Simulation summary

According to r2SCAN+rVV10, AsCeS (Pnma) has an E_form of -1.84 eV per atom. At the r2SCAN meta-GGA level, AlRu4Sc3 (Pmmm) shows an E_form of -0.59 eV per atom. At the r2SCAN meta-GGA level, Au16PdY15 (Fm-3m) shows an E_form of -0.89 eV per atom. According to HSE06 hybrid DFT, As2MgO7Sr (P21/c) has an E_form of -2.06 eV per atom. At the HSE06 hybrid DFT level, xenotime O4PY shows an E_form of -3.19 eV per atom. According to r2SCAN+rVV10, ordered Hf0.875Zr0.125O2 (P-1) has an E_form of -3.86 eV per atom. According to r2SCAN+rVV10, Mg8Pd (I4/mmm) has an E_form of -0.14 eV per atom. At the r2SCAN meta-GGA level, Sm2CuS (Cmcm) shows an E_form of -1.27 eV per atom. At the r2SCAN meta-GGA level, AsRh34S30 (P4/mmm) (NSP calculation) shows an E_form of -0.54 eV per atom. According to r2SCAN meta-GGA, HfTi2C3 (Immm) has an E_form of -0.97 eV per atom. According to r2SCANh, Mg15PbS8Se8 (Fmm2) has an E_form of -1.50 eV per atom. According to r2SCAN meta-GGA, ScInTe3 (R3m) has an E_form of -0.94 eV per atom.